DFT results

HSE06 gives a fluorine divacancy (VF–VF) in cubic CaF2 (calcium difluoride) (Fm-3m) (ground-state configuration in each charge state) (remark: the supercell may bias an open shell's anisotropy; not checked against measurements) a minimum eigenvalue of the elastic dipole tensor P(q = +1), electron chemical potential at the VBM (positive for a defect that expands the host) of 0.7 eV, an intermediate principal component of the defect elastic dipole in charge state +1, Fermi energy at the valence-band maximum, positive for a defect that expands the host of 0.8 eV and a largest elastic dipole eigenvalue at charge +1, Fermi energy at the valence-band maximum (positive if the lattice expands) of 1.1 eV. PBEsol gives a zirconium-vacancy complex (ZrTa–VTa) in bcc elemental tantalum (at the global minimum of its migration energy profile) (remark: this method missed its lab check) a lowest eigenvalue of the elastic dipole tensor (positive for lattice expansion) of -9.4 eV, an intermediate eigenvalue of the elastic dipole tensor (positive for lattice expansion) of -3.7 eV and a highest principal component of the elastic dipole tensor, P_max (positive for expansion of the host) of -3.7 eV. DD-r2SCAN predicts that Zn on Cu's site next to interstitial H in Cu2O (Pn-3m) (in its lowest form at each charge) (remark: the supercell may bias an open shell's anisotropy; not checked against measurements) has a minimum eigenvalue of the elastic dipole tensor P(q = +1), electron chemical potential at the VBM (positive for a defect that expands the host) of 2.2 eV, an intermediate principal component of the defect elastic dipole in charge state +1, Fermi energy at the valence-band maximum, positive for a defect that expands the host of 3.4 eV and a largest elastic dipole eigenvalue at charge +1, Fermi energy at the valence-band maximum (positive if the lattice expands) of 4.8 eV. PBEsol predicts that a sulfur atom occupying an oxygen lattice site neighboring an oxygen vacancy (SO–VO) in rutile germanium(IV) oxide (P4_2/mnm) (at the global minimum of its migration energy profile) (remark: a rival form or path lies close; not checked against measurements) has a minimum eigenvalue of the elastic dipole tensor P(q = +2), electron chemical potential at the VBM (positive for a defect that expands the host) of 16.0 eV, an intermediate principal component of the defect elastic dipole in charge state +2, Fermi energy at the valence-band maximum, positive for a defect that expands the host of 20.5 eV and a largest elastic dipole eigenvalue at charge +2, Fermi energy at the valence-band maximum (positive if the lattice expands) of 27.8 eV. r2SCAN predicts that interstitial In in cubic Y2O3 (Ia-3) (in the lowest form on its migration path) (remark: not checked against measurements) has a minimum eigenvalue of the elastic dipole tensor P(q = +3), electron chemical potential at the VBM (positive for a defect that expands the host) of 9.9 eV, an intermediate principal component of the defect elastic dipole in charge state +3, Fermi energy at the valence-band maximum, positive for a defect that expands the host of 9.9 eV and a largest elastic dipole eigenvalue at charge +3, Fermi energy at the valence-band maximum (positive if the lattice expands) of 12.0 eV. r2SCAN gives Zr on In's site next to interstitial F in bixbyite In2O3 (Ia-3) (in its lowest form at each charge) (remark: not checked against measurements) a minimum principal component of the elastic dipole tensor for q = 0 (positive = expansive) of 2.7 eV, an intermediate eigenvalue of the elastic dipole tensor in charge state 0 (positive for lattice expansion) of 6.6 eV and a largest eigenvalue of the defect force-dipole tensor at charge 0 (positive when the defect expands the lattice) of 7.1 eV. r2SCAN gives a calcium atom occupying a hafnium lattice site neighboring a copper interstitial (Ca_Hf–Cu_i) in baddeleyite-type hafnium(IV) oxide (ground-state configuration in each charge state) (remark: not checked against measurements) a minimum eigenvalue of the elastic dipole tensor P(q = +1), electron chemical potential at the VBM (positive for a defect that expands the host) of 9.5 eV, an intermediate principal component of the defect elastic dipole in charge state +1, Fermi energy at the valence-band maximum, positive for a defect that expands the host of 14.5 eV and a largest elastic dipole eigenvalue at charge +1, Fermi energy at the valence-band maximum (positive if the lattice expands) of 20.3 eV. r2SCAN predicts that Be on Ga's site next to S on N's site in wurtzite GaN (P63mc) (in its lowest form at each charge) (remark: not checked against measurements) has a minimum principal component of the elastic dipole tensor for q = 0 (positive = expansive) of 4.2 eV, an intermediate eigenvalue of the elastic dipole tensor in charge state 0 (positive for lattice expansion) of 4.8 eV and a largest eigenvalue of the defect force-dipole tensor at charge 0 (positive when the defect expands the lattice) of 7.6 eV. HSEsol predicts that a niobium atom occupying a zirconium lattice site neighboring an yttrium atom occupying a zirconium lattice site (NbZr–YZr) in monoclinic zirconium(IV) oxide (ground-state configuration in each charge state) (remark: not checked against measurements) has a minimum principal component of the elastic dipole tensor for q = 0 (positive = expansive) of 0.3 eV, an intermediate eigenvalue of the elastic dipole tensor in charge state 0 (positive for lattice expansion) of 2.2 eV and a largest eigenvalue of the defect force-dipole tensor at charge 0 (positive when the defect expands the lattice) of 4.9 eV. HSE06 gives a gallium atom occupying a silicon lattice site neighboring an oxygen atom occupying a carbon lattice site (GaSi–OC) in 4H-carborundum (ground-state configuration in each charge state) (remark: not checked against measurements) a minimum eigenvalue of the elastic dipole tensor P(q = +1), electron chemical potential at the VBM (positive for a defect that expands the host) of 1.3 eV, an intermediate principal component of the defect elastic dipole in charge state +1, Fermi energy at the valence-band maximum, positive for a defect that expands the host of 4.5 eV and a largest elastic dipole eigenvalue at charge +1, Fermi energy at the valence-band maximum (positive if the lattice expands) of 4.5 eV. HSE06 predicts that a copper atom occupying a gallium lattice site neighboring antisite gallium on the arsenic sublattice (CuGa–GaAs) in zinc-blende gallium monoarsenide (ground-state configuration in each charge state) (remark: the spin is unsure) has a minimum principal component of the elastic dipole tensor for q = 0 (positive = expansive) of -5.8 eV, an intermediate eigenvalue of the elastic dipole tensor in charge state 0 (positive for lattice expansion) of 2.7 eV and a largest eigenvalue of the defect force-dipole tensor at charge 0 (positive when the defect expands the lattice) of 8.5 eV. r2SCAN gives a titanium atom occupying an aluminum lattice site neighboring a zinc atom occupying an aluminum lattice site (TiAl–ZnAl) in wurtzite aluminium nitride (P6_3mc) (ground-state configuration in each charge state) (remark: not checked against measurements) a minimum eigenvalue of the elastic dipole tensor P(q = -1), electron chemical potential at the VBM (positive for a defect that expands the host) of 1.2 eV, an intermediate principal component of the defect elastic dipole in charge state -1, Fermi energy at the valence-band maximum, positive for a defect that expands the host of 16.4 eV and a largest elastic dipole eigenvalue at charge -1, Fermi energy at the valence-band maximum (positive if the lattice expands) of 17.2 eV. PBEsol predicts that a platinum-vacancy complex (PtCo–VCo) in hcp cobalt metal (P6_3/mmc) (at the global minimum of its migration energy profile) (remark: a rival form or path lies close; the same calculation in RPBE missed its lab check) has a lowest eigenvalue of the elastic dipole tensor (positive for lattice expansion) of 0.9 eV, an intermediate eigenvalue of the elastic dipole tensor (positive for lattice expansion) of 4.1 eV and a highest principal component of the elastic dipole tensor, P_max (positive for expansion of the host) of 4.7 eV. HSE06 gives N on O's site next to Na on Mg's site in MgO (Fm-3m) (in its lowest form at each charge) (remark: the supercell may bias an open shell's anisotropy; not checked against measurements) a minimum principal component of the elastic dipole tensor for q = 0 (positive = expansive) of 5.5 eV, an intermediate eigenvalue of the elastic dipole tensor in charge state 0 (positive for lattice expansion) of 8.1 eV and a largest eigenvalue of the defect force-dipole tensor at charge 0 (positive when the defect expands the lattice) of 12.3 eV. DD-r2SCAN gives a tantalum atom occupying a hafnium lattice site neighboring an yttrium atom occupying a hafnium lattice site (TaHf–YHf) in ordered Hf0.5Zr0.5O2 (Pc) (chemically ordered alloy, most stable configuration at every charge state) (remark: not checked against measurements) a minimum principal component of the elastic dipole tensor for q = 0 (positive = expansive) of 2.3 eV, an intermediate eigenvalue of the elastic dipole tensor in charge state 0 (positive for lattice expansion) of 5.1 eV and a largest eigenvalue of the defect force-dipole tensor at charge 0 (positive when the defect expands the lattice) of 7.3 eV.